DFT results

| compound | symmetry | system | theory | result |
|---|---|---|---|---|
| Cs$_{2}$MgTe$_{2}$ | Ibam, #72 | - | r2SCAN | density 3.97 g/cm³; energy above competing phases -35 meV/atom; cohesive energy 2.82 eV/atom |
| NaAu$_{2}$Si | Pnma, #62 | - | r2SCAN | density 9.88 g/cm³; energy above competing phases 16 meV/atom; cohesive energy 3.42 eV/atom; states at Fermi level 0.23 per eV per atom |
| wurtz-stannite Ag2HgGeS4 | Pmn21 | - | r2SCAN | electronic permittivity by r2SCAN 7.39 |
| Hf$_{3}$Sn | I4/mmm, #139 | - | r2SCAN | density 12.48 g/cm³; energy above competing phases 14 meV/atom; cohesive energy 5.86 eV/atom; states at Fermi level 0.56 per eV per atom |
| Li$_{9}$Sc$_{26}$Ru$_{18}$ | P4mm, #99 | - | MS2 | net moment 0.00 μB per atom |
| scheelite-type ZrGeO$_{4}$ | - | - | r2SCAN (on a learned potential's structures, which DFT didn't relax again where its forces were small, with any size correction from that potential's own relaxations) | migration barrier for interstitial Cu along the easiest path 0.68 eV |
| CuMgInTe3 | Cm | - | r2SCAN+rVV10, without spin-orbit coupling, averaged at 300 K, over all directions | mean hole mass 0.56 mₑ |
| CaGd2Te4 | P2/m | - | r2SCAN+rVV10 | energy of formation -1.71 eV per atom |
| UPd2Si2 | I4/mmm | (112) surface | r2SCAN | work function 4.09 eV |
| ScHf$_{5}$N$_{5}$ | C2/m, #12 | Au as a dilute alloying solute | LDA | heat of solution of Au on Hf's site 3.51 eV; heat of solution of Au on Hf's site at saturation 4.84 eV; change of volume by one atom of Au on Hf's site 3.7 Å³ |
| Rb$_{2}$AgVS$_{4}$ | Fddd, #70 | - | r2SCAN+rVV10 | density 3.46 g/cm³; energy above competing phases -29 meV/atom; cohesive energy 3.88 eV/atom |
| Ta$_{6}$Cr$_{3}$Co$_{3}$C$_{2}$ | Imm2, #44 | - | r2SCAN | energy of formation -0.28 eV per atom |